Calculated properties

SrZn2P2 (I4/mmm), (101) surface, 11.2 Å thick by GGA-PBEsol -> electron affinity 3.96 eV
barium orthosilicate (P2_1/m), (010) surface, 11.4 Å thick by HLE16 -> electron affinity 1.84 eV
lead hafnate (R-3), (11-20) surface, 11.0 Å thick by r²SCAN -> electron affinity 2.40 eV
TlHgCl3 (Pnma), (010) surface, 6.4 Å thick by GGA-PBEsol -> electron affinity 3.76 eV
scheelite-type LiBiF4, (101) surface, 9.6 Å thick by GGA-PBEsol -> electron affinity 1.98 eV
Cd2HgTe3 (Imm2), (010) surface, 6.9 Å thick by r2SCAN+D3(BJ)-ATM -> electron affinity 3.68 eV
NaLi4NBr2 (R-3m), (11-20) surface, 7.6 Å thick by HSE12s -> electron affinity 1.88 eV
MgHgSe2 (Pna2_1), (100) surface, 11.1 Å thick by HSE06 -> electron affinity 4.18 eV
Pb4CdS3Se2 (R3m), (11-20) surface, 4.2 Å thick by HISS -> electron affinity 2.88 eV
Bi2S2Se (Immm), (010) surface, 8.3 Å film by GGA-PBEsol -> electron affinity 4.71 eV
SrH4N2 (I4_1/amd), (110) surface, 5.8 Å thick by LDA -> electron affinity 1.70 eV
YAgS2 (P3m1), (11-20) surface, 4.0 Å thick by r²SCAN -> electron affinity 3.11 eV
chalcopyrite BeGeAs2, (110) surface, 3.8 Å thick by HSE06 -> electron affinity 4.22 eV
SrCaAuN (Cmcm), (110) surface, 10.8 Å thick by rMS-RPBEl -> electron affinity 2.05 eV
Mg2PbS3 (P-3m1), (11-20) surface, 3.8 Å thick by WC -> electron affinity 3.18 eV
CdHgSe2 (Cm), (010) surface, 10.8 Å thick by mBEEF -> electron affinity 4.79 eV
Cu2ZnO3 (Pmmn), (100) surface, 7.8 Å film by GGA-PBEsol -> electron affinity 4.70 eV
Na2PtSe2 (Cmc2_1), (100) surface, 3.7 Å thick by HSE06 -> electron affinity 2.79 eV
SnZrO3 (R-3), nanosheet, number of layers: 1 by LDA -> electron affinity 2.79 eV
TlCdFBr2 (P21/m), sheet, 1 layer by rev-vdW-DF2 -> electron affinity 3.59 eV
KLiCrO4 (I-4), (100) surface, 5.5 Å thick by r²SCAN -> electron affinity 2.59 eV
Li2Cu2TiS4 (I-42m), (001) surface, 11.2 Å thick by r2SCAN+rVV10 -> electron affinity 1.92 eV
CaFAt, Sb substituting for Ca (Sb_Ca) in a sheet, substitution level 1/8 by GAM (remark: doubtful) -> electron affinity 4.10 eV
Al4PAsSb2 (P3m1), (11-20) surface, 8.3 Å thick by HISS -> electron affinity 3.68 eV